Simulation summary

formula; space group; system; functional; remark; result
bare Pd(111) surface; -; "Cl atom (in Cl3Ti; bonded to Ti, and to Pd of the surface; one of 3 alike) of the adsorbed product of the step TiCl4 → TiCl3* + Cl*, surface concentration Γ = 0.95 nm⁻²"; RPBE ΔSCF on r²SCAN+rVV10 geometries; "its lab check passed, but had no case like this; the product may have lower forms"; Cl 2p3/2 binding energy (referenced to the Fermi level, calibrated to one measured line) 198.17 eV
shorted FeCAP made of (001)-oriented Pca21 Hf0.5Zr0.5O2 and W(110) electrodes; -; 8 cation layers thick, ordered alloy, bcc W strained to match the film, abrupt single-domain model, polarization referenced to cubic fluorite, top interface with all outermost cations replaced by Al and 1/2 O removed per outermost cation, polarization pointing toward that interface; r²SCAN+rVV10; not checked against measurements; out-of-plane E-field in the film (negative if depolarizing) 0.6 MV/cm
m-HfO2; -; W–C complex (W_Hf–C_O), charge +1, spin 1/2, on the O site with 4 Hf at a mean 2.20 Å, about C1 symmetry, nucleus: O with 3 Hf at 2.15 to 2.29 Å and 1 W at 2.25 Å, 2.56 Å from the atom with the most spin; HSE06 hybrid DFT; this charge is never the stable one; "a_iso(¹⁷O) -17.7 MHz; anisotropic ¹⁷O hyperfine coupling constant b (A∥ = a + 2b) -5.40 MHz; eQV_zz/h at the ¹⁷O nucleus -2.57 MHz; electric field gradient asymmetry parameter 0.35; spin density integrated over the atom's Voronoi cell 0.033 electrons; net s-electron spin within the atom's projector augmented-wave sphere 0.002 electrons"
aqueous oxidation of the Si-Si bond of Si(OH)3-Si(OH)3 (a cluster model of silicon) by peracetic acid; -; 3 additional explicit water molecules, 1 M etchant, stepwise oxidation; PBE0-D3(BJ)/SMD//B3LYP-D4; "this method missed its lab check; the change with temperature is unreliable"; log10 of the reaction rate per bond in 1/s from the Eyring equation at 80 °C with 1 M etchant -1.2
monoclinic ZrO2; P21/c; C on O's site next to Si on Zr's site, charge +3, spin 1/2, on the O site with 3 Zr at a mean 2.09 Å, about C1 symmetry, nucleus: O with 1 Si at 1.74 Å and 3 Zr at 2.21 to 2.46 Å, 2.63 Å from the atom with the most spin; HSE06 hybrid DFT; -; "smallest-magnitude principal value of the ¹⁷O hyperfine tensor -5.63 MHz; intermediate-magnitude principal value of the ¹⁷O hyperfine tensor -5.72 MHz; largest-magnitude principal value of the ¹⁷O hyperfine tensor -14.2 MHz; core contribution to the ¹⁷O Fermi contact term 2.03 MHz"
TiN; No. 225; adsorbed F* on the (100) facet, F bound to 1 terrace Ti midway between steps, F–F spacing 8.4 Å parallel to the steps, which run along [010] between 10.5 Å terraces on non-reconstructed vicinal (501); DFT (PBEsol); -; "height relative to the unrelaxed terrace 1.97 Å; d_min(F-Ti) 1.84 Å"
zincblende Ge0.5Si0.5; -; W atom occupying a Ge lattice site, ordered structure, -2 charge state; r2SCAN meta-GGA; -; "d_W–Si (4 nearest Si) 2.38 Å; force constant k of the W–Si stretch (4 nearest Si atoms) 12.0 eV/Å²"
a 6-atom Mn cluster on bare wurtzite ZnO(10-10); -; lowest form found, unreacted with the surface; HSE06+D3(BJ)//r²SCAN+rVV10; "the same calculation in r2SCAN+rVV10 missed its lab check; a larger cell may hold a lower, longer shape; the flat form isn't level"; average binding energy per atom of the supported cluster, free-atom reference (positive = bound) 2.22 eV
dissociation of adsorbed AlI3 into adsorbed AlI2 and I on Al/Ir-terminated IrAl(110) at a preadsorbed Ir coverage of 15.6 nm⁻²; -; surface cell area 1.02 nm²; rev-vdW-DF2; this method missed its lab check on clean surfaces' barriers; ETS − E(gas-phase reactant) -3.44 eV
splitting of CCHCHCHC* into CHCHCHC* + C* on Mo/Si mixed-terminated MoSi2(110) (tetragonal phase); -; -; harmonic transition-state theory on rev-vdW-DF2; this method missed its lab check on barriers; "lg(k_fwd/s⁻¹) at 200 °C 1.4; lg(k_fwd/s⁻¹) at 300 °C 3.5; lg(k_fwd/s⁻¹) at 400 °C 5.0; log10 of the reverse rate constant in s⁻¹ at 300 °C, per site at unit coverages 3.9"
H2PO4⁻ attack on cluster-modeled low-k organosilicate (Si(CH3)2(OH)-OSiH3) in water with Si-O bond rupture; -; plus 3 explicit H2O, etchant conc. 1 M, proceeding associatively; ωB97M-V/C-PCM//B3LYP-D4; this method missed its lab check; "Gibbs free energy of the reactant complex relative to the separated reactants at 25 °C 10.4 kJ mol⁻¹; Gibbs energy change from the separated reactants to the first intermediate (adduct) at 25 °C 97.7 kJ mol⁻¹; relative Gibbs energy of TS2 (hydrogen transfer, 25 °C, separated reactants as zero) 107.1 kJ mol⁻¹; Gibbs free energy of the second intermediate (adduct) relative to the separated reactants at 25 °C 67.7 kJ mol⁻¹; G_rel of the 3rd TS (Si-O bond-breaking step, T = 25 °C, zero at isolated reactants) 86.8 kJ mol⁻¹; Gibbs energy ΔG of the post-reactive complex relative to the reactants at infinite separation (25 °C) 17.8 kJ mol⁻¹"
a-In2O3; -; "O atom (bonded to 4 In; 2.87 Å from the defect) at an O vacancy (charge +2; the missing O was bonded to 4 In; nearest metals In at 2.2 Å, In at 2.6 Å, In at 2.7 Å, In at 2.8 Å and In at 3.6 Å)"; r2SCAN meta-GGA; "not checked against measurements; a learned potential made the glass; includes a lasting rearrangement of the glass; without the cell's charged background, about 0.2 eV higher per unit of positive charge; with the core hole its sign may differ"; "initial-state O 1s core-level shift (CLS) from the mean O binding energy in the defect-free film 0.17 eV; ΔEB(O 1s, initial state) with respect to the same site in the defect-free cell 0.12 eV"
gaseous RuOBr3; -; name: tribromooxoruthenium; binary-encounter-Bethe (BEB) theory on G0W0 levels//ωB97X-D3(BJ); not checked against measurements; "total electron-impact ionization cross section at 70 eV 18.9 Å²; total electron-impact ionization cross section at 100 eV 18.1 Å²; total electron-impact ionization cross section at 200 eV 14.2 Å²; total electron-impact ionization cross section at 500 eV 8.23 Å²; total electron-impact ionization cross section at 1000 eV 4.97 Å²"
hydroxylated hexagonal La2O3(0001) surface at a coverage of 10.0 OH nm⁻²; -; "Al atom (in C4H10Al; bonded to 2 C, and to 2 O of the surface) of the adsorbed product of the step O-H* + AlEt3 → O-AlEt2* + C2H6, surface concentration Γ = 0.83 nm⁻²"; r²SCAN on r²SCAN+rVV10 geometries; "one of several forms of this termination; the surface is metastable, as it has a lower form; the product may have lower forms"; ground-state partial charge on Al from Bader analysis 2.36 e
Cr_Mo with adjacent adsorbed H in monolayer 2H-MoSe2 without substrate; -; -; rev-vdW-DF2; "the same atoms are lower as another defect; its spin or shape changed in this method; such values missed their lab check"; "(+/0) level relative to the valence band maximum 0.24 eV; (+/0) level's depth below the conduction band minimum 1.26 eV; Fermi-level position of the +1/0 charge-state transition, with the vacuum level as zero -5.30 eV; (0/-) level relative to the valence band maximum 1.45 eV; (0/-) level's depth below the conduction band minimum 0.04 eV; Fermi-level position of the 0/-1 charge-state transition, with the vacuum level as zero -4.08 eV"
otherwise clean Ge(001)-2×1; -; reaction F* + H* → HF(g) (recombinative desorption) at the two atoms of one dimer (Ge-F and Ge-H), 2.56 nm² cell; HSE06-D3(BJ)//r²SCAN+rVV10; not checked against measurements; "E_rxn to fully separated products 1.43 eV; energy change of reaction up to the adsorbed products 1.20 eV; desorption energy of the gas-phase product 0.23 eV"